Compound; Case; Functional; Remark; Binding energy (positive if bound) relative to interstitial H 5.0 Å into the amorphous InGaZnO4 (Fermi level at the VBM of amorphous InGaZnO4) [eV]
Fe_Ga accompanied by added H near the interface of an a-SiO2 layer on a-InGaZnO4 (model #2); 4.1 Å from interface 1 on the amorphous InGaZnO4 side; hybrid DFT (HSE06); "one site in one model; includes a wider rearrangement of the stack; an unsure charge correction; not checked against measurements"; -0.37